Relaxed structures from a DFT study of Ge on Si's site at the Si core of the 90° Shockley partial in SiC (F-43m)

They can include metastable forms and reference structures, such as a clean host or a free molecule. Learned potentials proposed many of the starting structures, and made any amorphous part.

The defect in the dipole's cell (C288GeSi287, charge +3, net moment 1 μB), relaxed in r2SCAN:
576
Lattice="15.0888 -15.1411 0.0158 16.9147 15.1411 -0.0209 0 0 12.3218" pbc="T T T"
C 8.443 -7.888 0.013
Si 15.607 -7.253 0.006
Si 20.909 -7.247 0.005
C 15.643 -5.363 0.009
C 20.929 -5.38 0.01
Si 22.702 -4.78 0.026
Si 6.598 -4.724 0.005
Si 12.087 -4.72 0.005
Si 17.432 -4.734 0.007
C 22.754 -2.899 0.025
C 27.85 -2.913 0.004
C 12.179 -2.818 0.007
C 17.535 -2.846 0.006
Si 14.028 -2.2 0.009
C 14.268 -0.312 0.014
Si 16.089 0.326 -0.001
C 16.273 2.212 0.004
C 27.273 2.157 0
C 11.077 2.361 0.011
Si 18.082 2.842 -0.002
Si 12.839 2.915 0.013
C 18.153 4.732 0.002
C 23.55 4.677 0.026
C 12.871 4.773 0.013
Si 19.951 5.348 0.004
Si 25.352 5.322 0
Si 9.351 5.413 0.001
Si 14.638 5.386 0.007
C 19.966 7.249 -0.001
C 9.343 7.254 0.003
C 14.639 7.26 0.008
Si 11.11 7.865 0.025
Si 16.405 7.889 -0.001
Si 21.755 7.873 0.002
C 11.084 9.722 0.049
C 16.368 9.777 -0.008
C 21.731 9.78 -0.011
Si 12.831 10.361 0.005
Si 18.13 10.405 -0.013
Si 10.954 0.524 0.145
Si 23.545 2.751 0.063
Si 24.525 -2.32 0.17
C 25.06 -0.498 0.604
Ge 8.822 0.517 1.216
C 26.595 -0.492 1.311
C 13.061 -12.935 1.537
Si 14.816 -12.293 1.539
C 14.743 -10.406 1.542
C 20.039 -10.368 1.531
Si 11.131 -9.808 1.547
Si 16.505 -9.767 1.542
C 11.13 -7.887 1.545
C 16.494 -7.884 1.544
C 21.779 -7.875 1.545
Si 12.929 -7.255 1.547
Si 18.263 -7.249 1.545
C 18.293 -5.37 1.547
C 7.549 -5.308 1.542
Si 20.068 -4.75 1.549
Si 9.364 -4.678 1.515
Si 14.77 -4.73 1.55
C 20.148 -2.869 1.543
C 3.83 -2.822 1.543
C 9.398 -2.73 1.466
Si 11.329 -2.162 1.539
Si 16.694 -2.205 1.545
C 22.17 -0.382 1.49
C 16.925 -0.319 1.532
Si 3.472 0.35 1.536
Si 18.759 0.31 1.502
Si 30.18 0.314 1.497
C 3.272 2.229 1.52
C 18.958 2.197 1.531
C 8.455 2.394 1.49
Si 26.271 2.723 1.547
Si 20.796 2.8 1.534
Si 4.984 2.915 1.506
Si 15.431 2.854 1.548
Si 10.217 2.985 1.545
C 15.496 4.738 1.547
C 20.846 4.705 1.542
C 26.246 4.663 1.535
C 10.229 4.818 1.549
Si 6.699 5.421 1.519
Si 17.279 5.368 1.543
C 22.667 7.245 1.545
C 17.292 7.258 1.54
Si 13.755 7.882 1.549
Si 19.072 7.884 1.538
C 13.719 9.755 1.548
C 19.043 9.784 1.53
Si 15.467 10.397 1.533
Si 20.82 10.414 1.528
C 15.379 12.284 1.517
Si 17.115 12.927 1.512
C 16.911 14.821 1.495
Si 23.549 -7.28 1.557
Si 7.545 -7.248 1.555
C 23.544 -5.439 1.563
C 12.962 -5.35 1.55
Si 25.294 -4.83 1.627
C 14.87 -2.835 1.554
Si 21.924 -2.27 1.555
Si 26.968 -2.326 1.552
Si 5.609 -2.175 1.551
C 5.344 -0.273 1.563
C 11.724 -0.295 1.611
Si 13.497 0.337 1.576
C 13.644 2.223 1.552
Si 22.655 5.319 1.565
Si 12.001 5.4 1.553
C 11.994 7.255 1.561
C 25.265 -2.99 1.715
C 24.386 2.105 1.654
Si 23.92 0.231 1.868
Si 8.577 -2.142 3.048
C 9.064 -0.301 3.002
C 29.289 -0.336 2.998
Si 21.339 0.267 3.02
Si 27.404 0.265 2.955
Si 7.588 2.977 3.032
Si 14.469 12.917 3.048
C 15.723 -12.926 3.077
Si 17.462 -12.277 3.078
C 12.054 -10.422 3.083
C 17.4 -10.401 3.081
Si 13.834 -9.781 3.082
Si 19.149 -9.753 3.08
C 8.443 -7.891 3.092
C 13.824 -7.885 3.085
C 19.135 -7.888 3.084
Si 15.607 -7.255 3.085
Si 20.896 -7.264 3.086
Si 10.236 -7.24 3.083
C 15.643 -5.365 3.088
C 20.904 -5.413 3.089
C 10.254 -5.305 3.075
Si 22.671 -4.839 3.096
Si 6.649 -4.667 3.086
Si 12.079 -4.709 3.092
Si 17.431 -4.735 3.087
C 22.676 -3.017 3.091
C 27.853 -2.9 3.099
C 12.155 -2.804 3.106
C 17.53 -2.848 3.086
C 6.644 -2.687 3.079
Si 2.868 -2.21 3.073
Si 14.022 -2.194 3.099
Si 19.325 -2.224 3.081
C 2.639 -0.311 3.058
C 14.282 -0.308 3.123
C 19.54 -0.337 3.061
Si 0.823 0.326 3.052
Si 16.103 0.325 3.092
Si 10.875 0.366 3.132
Si 5.965 0.505 3.134
C 11.011 2.246 3.076
C 16.282 2.211 3.085
C 21.657 2.154 3.096
C 27.249 2.163 3.059
C 5.843 2.337 3.057
Si 18.089 2.84 3.077
Si 29.034 2.819 3.052
Si 12.8 2.866 3.088
C 12.848 4.741 3.091
C 18.159 4.733 3.08
C 23.547 4.677 3.126
C 7.582 4.815 3.058
Si 25.353 5.318 3.082
Si 9.349 5.42 3.084
Si 14.625 5.369 3.087
Si 19.958 5.352 3.081
C 14.631 7.247 3.087
C 9.34 7.262 3.089
C 19.977 7.26 3.077
Si 11.112 7.859 3.106
Si 16.4 7.882 3.08
Si 21.771 7.89 3.081
C 11.093 9.706 3.131
C 16.363 9.771 3.073
C 21.762 9.82 3.069
Si 12.83 10.363 3.093
Si 18.125 10.401 3.068
C 18.032 12.294 3.054
Si 23.534 2.752 3.184
Si 24.357 -2.344 3.268
C 23.843 -0.513 3.732
C 22.303 -0.502 4.406
Si 8.168 0.534 4.359
C 26.738 -0.38 4.541
C 13.044 -12.938 4.614
Si 14.807 -12.297 4.616
C 14.738 -10.409 4.623
C 20.037 -10.366 4.626
Si 11.15 -9.785 4.625
Si 16.502 -9.769 4.622
C 11.14 -7.874 4.623
C 16.49 -7.887 4.626
C 21.779 -7.872 4.628
Si 18.259 -7.253 4.625
Si 23.549 -7.27 4.643
Si 7.543 -7.25 4.633
Si 12.934 -7.25 4.625
C 18.288 -5.377 4.628
C 23.546 -5.423 4.648
C 7.548 -5.312 4.628
C 12.968 -5.35 4.627
Si 20.061 -4.764 4.628
Si 9.362 -4.683 4.63
Si 14.774 -4.731 4.629
C 20.134 -2.893 4.625
C 3.815 -2.834 4.61
C 14.876 -2.84 4.633
C 9.395 -2.745 4.637
Si 21.907 -2.327 4.614
Si 26.962 -2.27 4.629
Si 5.585 -2.18 4.607
Si 16.696 -2.206 4.628
C 5.217 -0.292 4.624
C 16.925 -0.32 4.63
Si 3.422 0.349 4.602
Si 18.738 0.314 4.608
Si 30.152 0.31 4.558
C 3.264 2.231 4.604
C 13.633 2.224 4.631
C 18.945 2.202 4.62
C 8.438 2.33 4.572
Si 20.776 2.815 4.622
Si 26.342 2.803 4.632
Si 4.981 2.917 4.613
Si 10.208 2.924 4.612
Si 15.428 2.851 4.624
C 15.493 4.736 4.626
C 20.839 4.716 4.626
C 26.282 4.708 4.617
C 10.216 4.777 4.618
Si 22.648 5.33 4.646
Si 6.699 5.421 4.603
Si 11.991 5.382 4.633
Si 17.278 5.364 4.621
C 11.989 7.241 4.642
C 17.29 7.255 4.619
C 22.664 7.251 4.626
Si 13.752 7.872 4.628
Si 19.071 7.879 4.617
C 13.719 9.744 4.627
C 19.039 9.778 4.608
Si 15.464 10.396 4.612
Si 20.816 10.407 4.606
C 15.374 12.286 4.595
Si 17.11 12.927 4.59
C 16.896 14.822 4.563
Si 25.303 -4.819 4.685
C 25.28 -2.971 4.739
Si 11.291 -2.164 4.663
C 11.567 -0.271 4.718
Si 13.441 0.345 4.662
C 24.56 2.14 4.738
Si 24.99 0.259 4.951
C 7.798 -0.288 6.002
Si 21.513 0.258 6.049
Si 8.317 -2.159 6.109
C 2.632 -0.317 6.145
C 19.628 -0.34 6.107
C 29.368 -0.339 6.115
Si 0.803 0.325 6.136
Si 27.569 0.263 6.075
Si 6.038 0.37 6.141
C 21.69 2.155 6.138
C 5.88 2.253 6.134
Si 29.045 2.829 6.147
Si 7.586 2.962 6.115
C 7.58 4.801 6.137
C 21.731 9.781 6.15
Si 18.127 10.401 6.147
C 18.034 12.296 6.134
Si 14.473 12.908 6.136
C 15.716 -12.927 6.157
Si 17.455 -12.276 6.155
C 12.057 -10.416 6.166
C 17.4 -10.397 6.162
Si 13.835 -9.777 6.165
Si 19.148 -9.74 6.161
C 8.444 -7.889 6.173
C 13.824 -7.883 6.167
C 19.142 -7.874 6.167
Si 15.607 -7.253 6.167
Si 10.24 -7.249 6.165
Si 20.908 -7.248 6.169
C 15.643 -5.363 6.17
C 20.928 -5.381 6.173
C 10.268 -5.329 6.158
Si 22.701 -4.781 6.187
Si 6.599 -4.72 6.163
Si 12.087 -4.721 6.169
Si 17.432 -4.734 6.168
C 22.754 -2.899 6.187
C 27.849 -2.915 6.165
C 6.525 -2.816 6.153
C 12.18 -2.821 6.177
C 17.535 -2.846 6.167
Si 2.874 -2.215 6.152
Si 14.028 -2.201 6.175
Si 19.336 -2.221 6.157
C 14.268 -0.314 6.185
Si 16.087 0.324 6.164
C 16.272 2.21 6.166
C 27.273 2.156 6.161
C 11.068 2.348 6.166
Si 18.081 2.841 6.159
Si 23.546 2.751 6.224
Si 12.83 2.907 6.169
C 18.152 4.731 6.163
C 23.55 4.677 6.186
C 12.866 4.767 6.173
Si 19.951 5.348 6.165
Si 25.352 5.321 6.161
Si 9.348 5.405 6.155
Si 14.634 5.382 6.167
C 9.342 7.25 6.163
C 19.966 7.248 6.16
C 14.637 7.256 6.168
Si 11.108 7.862 6.184
Si 16.402 7.886 6.16
Si 21.755 7.873 6.163
C 11.083 9.72 6.21
C 16.365 9.774 6.153
Si 12.83 10.359 6.165
Si 24.525 -2.321 6.331
Si 10.904 0.509 6.304
C 25.06 -0.499 6.764
Si 8.782 0.537 7.33
C 26.595 -0.492 7.472
C 9.389 -2.718 7.635
C 8.458 2.337 7.63
Si 4.985 2.911 7.649
C 13.059 -12.935 7.699
Si 14.814 -12.292 7.7
C 14.742 -10.406 7.704
C 20.04 -10.375 7.696
Si 11.131 -9.809 7.709
Si 16.504 -9.766 7.703
C 11.131 -7.889 7.707
C 16.493 -7.884 7.706
C 21.78 -7.884 7.708
Si 12.929 -7.257 7.709
Si 23.549 -7.284 7.716
Si 7.545 -7.25 7.714
Si 18.262 -7.249 7.707
C 12.964 -5.352 7.713
C 18.293 -5.371 7.708
C 23.543 -5.443 7.723
C 7.548 -5.31 7.701
Si 20.067 -4.75 7.711
Si 9.361 -4.674 7.676
Si 14.771 -4.732 7.712
C 20.148 -2.869 7.705
C 3.818 -2.83 7.701
C 14.872 -2.837 7.717
Si 21.925 -2.271 7.716
Si 26.967 -2.328 7.713
Si 5.594 -2.198 7.702
Si 11.32 -2.165 7.704
Si 16.695 -2.206 7.707
C 22.17 -0.383 7.651
C 5.301 -0.297 7.695
C 16.927 -0.32 7.695
Si 3.425 0.349 7.68
Si 13.483 0.337 7.738
Si 18.76 0.31 7.663
Si 30.175 0.313 7.66
C 3.269 2.229 7.68
C 13.637 2.222 7.713
C 18.958 2.197 7.692
Si 26.27 2.723 7.708
Si 20.796 2.8 7.695
Si 15.428 2.853 7.708
Si 10.21 2.974 7.687
C 15.493 4.736 7.707
C 20.846 4.705 7.702
C 26.246 4.662 7.696
C 10.222 4.808 7.706
Si 22.655 5.318 7.725
Si 6.702 5.408 7.679
Si 11.997 5.395 7.71
Si 17.277 5.366 7.703
C 22.667 7.244 7.706
C 11.991 7.25 7.721
C 17.289 7.256 7.701
Si 13.752 7.879 7.709
Si 19.07 7.881 7.698
C 13.716 9.752 7.709
C 19.038 9.779 7.691
Si 15.465 10.395 7.694
Si 20.814 10.407 7.687
C 15.376 12.282 7.678
Si 17.112 12.926 7.673
C 16.904 14.82 7.66
Si 25.294 -4.832 7.788
C 11.694 -0.296 7.778
C 24.386 2.105 7.815
C 25.265 -2.992 7.876
Si 23.921 0.231 8.028
C 8.861 -0.245 9.096
Si 27.403 0.265 9.117
C 15.724 -12.926 9.239
Si 17.461 -12.274 9.238
C 12.054 -10.423 9.245
C 17.4 -10.4 9.242
Si 13.833 -9.782 9.244
Si 19.148 -9.755 9.241
C 13.824 -7.887 9.247
C 19.135 -7.891 9.245
Si 15.607 -7.255 9.247
Si 20.896 -7.267 9.246
Si 10.235 -7.242 9.243
C 15.644 -5.366 9.249
C 20.904 -5.415 9.25
C 10.254 -5.305 9.234
Si 6.643 -4.679 9.243
Si 17.432 -4.736 9.248
C 17.532 -2.849 9.247
C 6.628 -2.707 9.232
Si 2.867 -2.214 9.234
Si 19.325 -2.223 9.242
Si 8.529 -2.141 9.198
C 2.636 -0.312 9.223
C 19.542 -0.337 9.221
C 29.288 -0.336 9.162
Si 0.816 0.326 9.217
Si 21.34 0.267 9.181
Si 5.81 0.5 9.218
C 16.28 2.211 9.245
C 27.248 2.162 9.22
C 5.862 2.304 9.213
C 11.004 2.262 9.235
Si 18.088 2.839 9.237
Si 29.034 2.818 9.214
Si 7.612 2.941 9.174
Si 12.803 2.873 9.246
C 18.157 4.732 9.24
C 7.585 4.783 9.22
Si 25.353 5.318 9.243
Si 9.349 5.413 9.242
Si 14.625 5.37 9.247
Si 19.957 5.35 9.242
C 14.63 7.247 9.248
C 9.338 7.256 9.249
C 19.975 7.257 9.238
Si 16.399 7.882 9.241
Si 21.768 7.886 9.241
C 16.362 9.77 9.234
C 21.758 9.814 9.228
Si 18.124 10.399 9.228
C 18.031 12.294 9.215
Si 14.468 12.916 9.21
C 8.442 -7.891 9.253
Si 22.67 -4.841 9.256
Si 12.079 -4.712 9.252
C 22.676 -3.018 9.252
C 27.852 -2.901 9.26
C 12.154 -2.805 9.266
Si 14.021 -2.197 9.26
C 14.276 -0.309 9.28
Si 16.102 0.325 9.252
Si 10.859 0.402 9.27
C 21.658 2.154 9.257
Si 23.534 2.752 9.345
C 12.846 4.743 9.251
C 23.547 4.676 9.287
Si 11.111 7.856 9.266
C 11.092 9.703 9.292
Si 12.829 10.362 9.254
Si 24.357 -2.345 9.429
C 23.844 -0.513 9.892
C 22.304 -0.502 10.567
Si 8.381 0.539 10.647
C 26.738 -0.38 10.703
Si 30.153 0.31 10.721
C 16.9 14.823 10.729
C 13.045 -12.938 10.775
Si 14.808 -12.297 10.778
C 14.738 -10.409 10.784
C 20.043 -10.373 10.783
Si 11.15 -9.785 10.786
Si 16.502 -9.769 10.784
C 11.14 -7.874 10.783
C 16.49 -7.887 10.787
C 21.781 -7.876 10.785
Si 7.543 -7.252 10.793
Si 12.934 -7.251 10.786
Si 18.259 -7.253 10.785
Si 23.55 -7.272 10.804
C 12.968 -5.351 10.787
C 18.288 -5.377 10.789
C 23.546 -5.424 10.809
C 7.546 -5.314 10.787
Si 20.061 -4.764 10.788
Si 25.303 -4.82 10.846
Si 9.359 -4.684 10.783
Si 14.774 -4.732 10.789
C 20.134 -2.893 10.786
C 3.821 -2.83 10.771
C 14.878 -2.84 10.793
C 9.384 -2.736 10.78
Si 21.907 -2.327 10.774
Si 26.962 -2.27 10.79
Si 5.595 -2.197 10.764
Si 11.282 -2.169 10.816
Si 16.697 -2.206 10.788
C 5.291 -0.29 10.758
C 16.926 -0.32 10.788
Si 18.739 0.314 10.768
Si 3.426 0.357 10.759
Si 13.443 0.353 10.813
C 3.274 2.233 10.762
C 13.63 2.228 10.79
C 18.945 2.202 10.781
C 8.452 2.327 10.754
Si 20.776 2.815 10.782
Si 26.341 2.803 10.794
Si 4.991 2.913 10.784
Si 10.23 2.946 10.783
Si 15.429 2.853 10.784
C 15.493 4.737 10.786
C 20.839 4.715 10.787
C 26.282 4.708 10.778
C 10.218 4.786 10.783
Si 22.647 5.33 10.807
Si 6.703 5.415 10.761
Si 11.996 5.388 10.796
Si 17.279 5.365 10.782
C 11.989 7.244 10.804
C 17.291 7.256 10.78
C 22.664 7.25 10.787
Si 13.753 7.874 10.79
Si 19.071 7.88 10.778
C 13.719 9.745 10.788
C 19.041 9.78 10.768
Si 15.465 10.397 10.773
Si 20.817 10.406 10.767
C 15.376 12.287 10.757
Si 17.113 12.928 10.753
C 25.28 -2.971 10.901
C 11.531 -0.266 10.856
C 24.56 2.14 10.899
Si 24.99 0.258 11.112
C 7.796 -0.332 12.136
Si 21.513 0.258 12.21
Si 27.57 0.264 12.236
C 15.722 -12.926 12.317
Si 17.46 -12.277 12.321
C 12.057 -10.415 12.327
C 17.402 -10.398 12.322
Si 13.836 -9.777 12.327
Si 19.15 -9.741 12.321
C 13.824 -7.882 12.328
C 19.143 -7.874 12.324
Si 10.239 -7.249 12.324
C 10.267 -5.327 12.314
C 6.525 -2.823 12.316
Si 2.885 -2.212 12.317
Si 8.319 -2.188 12.268
Si 19.336 -2.221 12.318
C 2.667 -0.313 12.309
C 19.628 -0.34 12.267
C 29.369 -0.339 12.277
Si 0.819 0.327 12.298
Si 6.061 0.379 12.313
C 21.689 2.155 12.299
C 5.889 2.257 12.3
Si 29.045 2.83 12.308
Si 7.587 2.979 12.299
C 7.582 4.812 12.297
C 18.042 12.301 12.296
Si 14.474 12.908 12.298
